First-principles data

Q: What does r²SCAN+rVV10 give for an Al atom (in C2H6Al; bonded to H and C, and to 2 O of the surface) of the adsorbed product of the step O-AlEt2* → O-AlHEt* + CH2=CH2 (earlier: AlEt3 monomer binds at O-H and loses Et as C2H6) on low-cristobalite SiO2 (101) facet terminated by single silanols at 4.9/nm² (surface concentration Γ = 0.61 nm⁻²) (remark: the product may have lower forms)?
A: The bond distance R(Al–H) is 1.61 Å, the bond distance R(Al–C) is 1.96 Å, the minimum Al–O bond distance to the substrate is 1.74 Å, the d_max(Al–O) to the surface is 1.99 Å and the height relative to the topmost heavy atom of the surface before adsorption is 0.9 Å.